| Compound | Space group | Functional | Electric field gradient V_zz at Cs [×10²¹ V/m²] | Asymmetry parameter η of the Cs EFG tensor | Magnitude of the Cs quadrupole coupling constant [MHz] | Highest nuclear quadrupole resonance frequency of cesium [MHz] | Electric field gradient V_zz at Na [×10²¹ V/m²] | Asymmetry parameter η of the Na EFG tensor |
|---|---|---|---|---|---|---|---|---|
| BiNaCs | P-1, No. 2 | r²SCAN+rVV10 | 3.87 | 0.83 | 0.321 | 0.064 | 1.26 | 0.35 |